InGaZnO$_{4}$ with an amorphous structure, O atom (neighbours Ga at 2.03 Å (which has 4 O), Zn at 2.04 Å (4 O), In at 2.09 Å (6 O), Zn at 2.11 Å (4 O); 3.61 Å from the defect) at interstitial H (charge -1; as H on metal; nearest metals Zn at 1.7 Å, In at 2.1 Å, Zn at 2.9 Å, Ga at 3.0 Å and In at 3.2 Å)
functional: r2SCAN ΔSCF
remark: not checked against measurements; a learned potential made the glass; usually not the lowest form at this charge; includes a lasting rearrangement of the glass; without the cell's charged background, about 0.2 eV higher per unit of positive charge
core-level O 1s binding-energy shift (relative to its element's mean in the defect-free film): 0.81 eV

bilayer of a-HfO$_{2}$ on top of a-Al$_{2}$O$_{3}$, O atom (bonded to 3 Hf at 2.04 to 2.36 Å; 4.7 Å from the defect's centre; 3.3 Å into the amorphous HfO2 from the interface) at an O vacancy (charge 0; 4.1 Å into the amorphous HfO2 from the interface) in a stack
functional: r2SCAN ΔSCF on HSE06 geometries
remark: atoms' shifts narrowly missed their lab check; one small model of the interface
core-level O 1s binding-energy shift (relative to the same atom without the defect): -0.06 eV

quartz (silica) in P3$_{2}$21, #154, S atom occupying an O lattice site, charge 0, atom: O with 2 Si at 1.61 to 1.63 Å, 3.1 Å from the defect
functional: HSE06 ΔSCF on r2SCAN geometries
remark: such values missed their lab check
core-level O 1s binding-energy shift (relative to the perfect crystal): 0.05 eV

uncovered (110) face of tungsten, O atom (bonded to 3 W of the surface; one of 2 alike) of reacted O2 (split into 2 × O (on W)), at a coverage of 0.88/nm²
functional: r2SCAN ΔSCF on r2SCAN+rVV10 geometries
remark: not checked against measurements; other products may be lower
core-level O 1s binding-energy shift (relative to O bonded to 2 H in gaseous H2O, after adding the adsorbate-free surface's work function): -4.48 eV
initial-state part of the O 1s shift (relative to O bonded to 2 H in gaseous H2O, after adding the adsorbate-free surface's work function): 1.42 eV
final-state (screening) part of the O 1s shift (relative to O bonded to 2 H in gaseous H2O, after adding the adsorbate-free surface's work function): -5.90 eV

SiO$_{2}$ on polar 4H-SiC surfaces, O atom (bonded to 1 C at 1.48 Å and 1 Si at 1.69 Å with an angle of 120°; 5.1 Å from the defect's centre; 0.6 Å into the amorphous SiO2 from the interface at the C face (000-1) of 4H-SiC) at an O vacancy (charge 0; 1.7 Å into the amorphous SiO2 from the interface at the C face (000-1) of 4H-SiC) in a stack
functional: PBEsol ΔSCF on HSE06 geometries
remark: atoms' shifts narrowly missed their lab check; one small model of the interface
core-level O 1s binding-energy shift (relative to the same atom without the defect): -0.01 eV
initial-state part of the O 1s shift (relative to the same atom without the defect): -0.01 eV
final-state (screening) part of the O 1s shift (relative to the same atom without the defect): 0.00 eV

Mo(110)/monoclinic HfO$_{2}$(010)/Mo(110) with an excess of 5.6 O atoms nm⁻², O atom (bonded to 4 Hf at 2.12 to 2.40 Å; 2.2 Å from the defect's centre; 4.0 Å into the monoclinic HfO2(010) from the electrode's outer plane) at an O vacancy (1.9 Å into the monoclinic HfO2(010) from the electrode's outer plane) in a stack
functional: LAK ΔSCF on r2SCAN geometries
remark: atoms' shifts narrowly missed their lab check; one small model of the interface; the shift's zero is unsure by a few tenths of an eV
core-level O 1s binding-energy shift (relative to the mean line 3 to 5.5 Å from the metal in the monoclinic HfO2(010) without the defect): 0.22 eV

HZO in Pc, #7, F atom occupying an O lattice site, polar orthorhombic phase, Hf and Zr in alternate (001) planes, charge +1, on the O site with 2 Hf at 2.04 to 2.13 Å and 1 Zr at 2.17 Å, atom: O with 2 Hf at 2.11 to 2.14 Å and 2 Zr at 2.17 to 2.30 Å, 4.2 Å from the defect
functional: HSE06 ΔSCF on r2SCAN geometries
remark: such values missed their lab check
core-level O 1s binding-energy shift (relative to the same site in the perfect crystal): 0.38 eV
core-level O 1s binding-energy shift (relative to the mean over O's sites in the perfect crystal): 0.61 eV

β-gallium oxide in C2/m, #12, Al atom occupying a Ga lattice site neighboring interstitial Ga, charge +1, on the Ga site with 4 O at 1.84 to 1.87 Å, atom: O with 1 Al at 1.72 Å and 2 Ga at 1.85 to 1.92 Å, 1.7 Å from the defect
functional: r2SCAN ΔSCF
remark: such values missed their lab check
core-level O 1s binding-energy shift (relative to the same site in the perfect crystal): 0.43 eV
core-level O 1s binding-energy shift (relative to the mean over O's sites in the perfect crystal): 0.55 eV
initial-state part of the O 1s shift (relative to the same site in the perfect crystal): 0.16 eV
final-state (screening) part of the O 1s shift (relative to the same site in the perfect crystal): 0.27 eV

monoclinic ZrO2 in P21/c, Al on Zr's site, charge -1, atom: O with 3 Zr at 2.06 to 2.12 Å, 2.8 Å from the defect
functional: PBEsol ΔSCF on r2SCAN geometries
remark: such values missed their lab check
core-level O 1s binding-energy shift (relative to the same site in the perfect crystal): -0.74 eV
core-level O 1s binding-energy shift (relative to the mean over O's sites in the perfect crystal): -0.52 eV

amorphous 10:1:1 indium-gallium-zinc oxide, O atom (neighbours In at 2.08 Å (which has 5 O), In at 2.14 Å (5 O), In at 2.20 Å (6 O); 2.54 Å from the defect) at interstitial H (charge -1; as H on metal; nearest metals In at 1.9 Å, In at 1.9 Å, In at 2.4 Å, Zn at 2.7 Å and In at 3.0 Å)
functional: r2SCAN ΔSCF
remark: not checked against measurements; a learned potential made the glass; usually not the lowest form at this charge; without the cell's charged background, about 0.2 eV higher per unit of positive charge
core-level O 1s binding-energy shift (relative to its element's mean in the defect-free film): -0.69 eV

metal-insulator-metal stack (amorphous HfO$_{2}$, TiN(001) electrodes, O excess of 5.2 atoms/nm²), O atom (bonded to 1 H at 0.97 Å, 1 Ti at 2.00 Å and 1 Hf at 2.39 Å; bonded to the added H; 2.1 Å into the amorphous HfO2 from the electrode's outer plane) at interstitial H (2.4 Å into the amorphous HfO2 from the electrode's outer plane) in a stack
functional: LAK ΔSCF on r2SCAN geometries
remark: atoms' shifts narrowly missed their lab check; one small model of the interface; the stack has a lower, rebuilt form
core-level O 1s binding-energy shift (relative to the same atom without the defect): 1.87 eV

OH-terminated m-HfO$_{2}$($\bar{1}$11) (terminal OH: 2.3 nm⁻², bridging OH: 2.3 nm⁻²), O atom (bonded to C and Si, and to Hf of the surface) of intact adsorbed (3-aminopropyl)triethoxysilane, at a coverage of 0.76/nm²
functional: HSE06 ΔSCF on r2SCAN+rVV10 geometries
remark: not checked against measurements; partly dissociated, with a bond stretched by over 18%; a bond of the surface opens
core-level O 1s binding-energy shift (relative to O bonded to C and Si in gaseous APTES): -0.96 eV

amorphous Ga-Zn oxide (Ga:Zn = 1:5), O atom (neighbours Zn at 1.90 Å (which has 3 O), Zn at 1.92 Å (3 O), Zn at 1.97 Å (4 O), Zn at 2.08 Å (4 O); 2.61 Å from the defect) at an O vacancy (charge +2; the missing O was bonded to 1 Ga and 3 Zn; nearest metals Zn at 2.3 Å, Zn at 2.4 Å, Ga at 2.7 Å, Zn at 2.7 Å and Zn at 3.2 Å)
functional: r2SCAN ΔSCF
remark: not checked against measurements; a learned potential made the glass; without the cell's charged background, about 0.2 eV higher per unit of positive charge
core-level O 1s binding-energy shift (relative to its element's mean in the defect-free film): 1.28 eV

amorphous In-Zn oxide (In:Zn = 5:1), O atom (neighbours In at 2.08 Å (which has 5 O), In at 2.11 Å (5 O), In at 2.27 Å (6 O), In at 2.27 Å (5 O)), defect-free, quenched sample 2
functional: LAK ΔSCF on r2SCAN geometries
remark: not checked against measurements; a learned potential made the glass
core-level O 1s binding-energy shift (relative to its element's mean in the defect-free film): 0.49 eV

bilayer of a-Al$_{2}$O$_{3}$ on top of a-In$_{3}$GaZn$_{2}$O$_{8}$, O atom (bonded to 2 Al at 1.87 to 1.94 Å, 1 Zn at 2.04 Å and 1 In at 2.35 Å; 0.2 Å into the amorphous In3GaZn2O8 from the interface) in a stack
functional: r2SCAN ΔSCF on HSE06 geometries
remark: atoms' shifts narrowly missed their lab check; one small model of the interface
core-level O 1s binding-energy shift (relative to the mean line inside the amorphous In3GaZn2O8): 0.93 eV

orthorhombic Hf0.5Zr0.5O2(100) on amorphous SiO2, O atom (bonded to 2 Si at 1.62 to 1.63 Å with an angle of 143°; 5.2 Å from the defect's centre; 4.5 Å into the amorphous SiO2 from the interface) at an O vacancy (charge 0; 4.6 Å into the amorphous SiO2 from the interface) in a stack
functional: HSE06 ΔSCF
remark: atoms' shifts narrowly missed their lab check; one small model of the interface; the alloy is an ordered stand-in; includes this model's interface dipole
core-level O 1s binding-energy shift (relative to the mean line inside the orthorhombic Hf0.5Zr0.5O2 without the defect): 1.68 eV

bare InP(110), O atom (bonded to P and In of the surface; one of 2 alike) of reacted O3 (split into 3 × O (on In and P)), coverage 0.68 per nm²
functional: r2SCAN ΔSCF on r2SCAN+rVV10 geometries
remark: not checked against measurements; other products may be lower
core-level O 1s binding-energy shift (relative to O bonded to O in gaseous O3): -6.17 eV
initial-state part of the O 1s shift (relative to O bonded to O in gaseous O3): -3.12 eV
final-state (screening) part of the O 1s shift (relative to O bonded to O in gaseous O3): -3.05 eV

HfO2 on Si(001), O atom (bonded to 4 Hf at 2.07 to 2.42 Å; 4.0 Å from the defect's centre; 2.9 Å into the amorphous HfO2 from the interface) at a Si dangling bond (backed by three Si) with Sb in place of the Si (charge 0; 0.3 Å into the Si from the interface) in a stack
functional: r2SCAN ΔSCF on HSE06 geometries
remark: atoms' shifts narrowly missed their lab check; one small model of the interface
core-level O 1s binding-energy shift (relative to the same atom without the defect): -0.07 eV

SiO$_{2}$/Si(001) (model 2), O atom (bonded to 2 Si at 1.62 to 1.64 Å with an angle of 145°; 3.4 Å from the defect's centre; 1.4 Å into the amorphous SiO2 from the interface) at a Si dangling bond (backed by three Si, a model of the Pb1 centre) (charge 0; spin moment 1 μB; 1.1 Å into the Si from the interface) in a stack
functional: HSE06 ΔSCF
remark: atoms' shifts narrowly missed their lab check; one small model of the interface; the mean of any spin-split line
core-level O 1s binding-energy shift (relative to the mean line inside the amorphous SiO2 without the defect): -0.35 eV

amorphous Ga-Zn oxide (Ga:Zn = 1:2), O atom (neighbours Ga at 1.81 Å (which has 4 O), Zn at 1.97 Å (4 O), Zn at 2.00 Å (4 O); 2.54 Å from the defect) at interstitial H (charge -1; as H on metal; nearest metals Ga at 1.5 Å, Zn at 2.2 Å, Zn at 2.3 Å, Zn at 2.9 Å and Zn at 3.4 Å)
functional: HSE06 ΔSCF on r2SCAN geometries
remark: not checked against measurements; a learned potential made the glass; usually not the lowest form at this charge; without the cell's charged background, about 0.2 eV higher per unit of positive charge
core-level O 1s binding-energy shift (relative to its element's mean in the defect-free film): -0.18 eV

Al-doped HfO$_{2}$/SiO$_{2}$ dielectric stack on the (001) surface of silicon, O atom (bonded to 2 Si at 1.62 to 1.63 Å with an angle of 125°; 2.5 Å into the amorphous SiO2 from the SiO2/HfO2 interface nearest the channel's upper face) in a stack
functional: PBEsol ΔSCF on HSE06 geometries
remark: atoms' shifts narrowly missed their lab check; one small model of the interface
core-level O 1s binding-energy shift (relative to the mean line inside the amorphous SiO2 on the channel's upper face): 0.27 eV
initial-state part of the O 1s shift (relative to the mean line inside the amorphous SiO2 on the channel's upper face): 0.27 eV
final-state (screening) part of the O 1s shift (relative to the mean line inside the amorphous SiO2 on the channel's upper face): 0.00 eV

amorphous ternary oxide containing indium and zinc in a mole ratio of 1 to 3, O atom (neighbours Zn at 1.99 Å (which has 4 O), Zn at 1.99 Å (4 O), Zn at 2.08 Å (4 O), In at 2.08 Å (4 O); 2.57 Å from the defect) at interstitial H (charge -1; as H on metal; nearest metals Zn at 1.7 Å, Zn at 1.7 Å, Zn at 2.6 Å, In at 3.0 Å and Zn at 3.1 Å)
functional: LAK ΔSCF on r2SCAN geometries
remark: not checked against measurements; a learned potential made the glass; usually not the lowest form at this charge; includes a lasting rearrangement of the glass; without the cell's charged background, about 0.2 eV higher per unit of positive charge
core-level O 1s binding-energy shift (relative to its element's mean in the defect-free film): 0.13 eV

cassiterite (tin dioxide), In atom occupying a Sn lattice site neighboring interstitial H, charge 0, atom: O with 2 Sn at 2.02 to 2.03 Å and 1 In at 2.14 Å, 2.1 Å from the defect
functional: r2SCAN ΔSCF
remark: such values missed their lab check
core-level O 1s binding-energy shift (relative to the perfect crystal): -0.47 eV
initial-state part of the O 1s shift (relative to the perfect crystal): -0.48 eV
final-state (screening) part of the O 1s shift (relative to the perfect crystal): 0.01 eV

amorphous SiO2 on rutile SnO2(101), mean line of the regular O atoms inside the amorphous SiO2 in a stack
functional: r2SCAN ΔSCF on HSE06 geometries
remark: one small model of the interface; includes this model's interface dipole
core-level O 1s binding-energy shift (relative to the mean line inside the rutile SnO2): 1.10 eV